Calculated properties

GeV2C2Sn [#156] by DFT-PBE -> cell volume per atom 15.8 A^3/atom